When an As vacancy near the interface of pseudomorphic In0.5Al0.5As on In0.5Ga0.5As(001) (9.5 Å into the In0.5Ga0.5As from interface 2, at a site bonded to 2 Ga + 2 In) is calculated with HSE06 (remark: one site in one model; one charge is only metastable; not converged with the cell's size; this method missed its lab check), the (0/-1) charge transition level above the VBM of In₀.₅Al₀.₅As is 0.91 eV, the trap depth below the In₀.₅Al₀.₅As conduction band edge, 0/-1 transition is 0.43 eV, the (-1/-2) charge transition level above the VBM of In₀.₅Ga₀.₅As is 1.16 eV, the trap depth below the In₀.₅Ga₀.₅As conduction band edge, -1/-2 transition is -0.65 eV, the (-1/-2) charge transition level above the VBM of In₀.₅Al₀.₅As is 1.38 eV and the trap depth below the In₀.₅Al₀.₅As conduction band edge, -1/-2 transition is -0.05 eV.